Q: What does PET-OMat-S (machine-learned potential) give for the (11-20) surface plane of AuCuSnBi in P3m1, trigonal (8.9 Å film)?
A: The specific surface energy is 0.53 J/m2.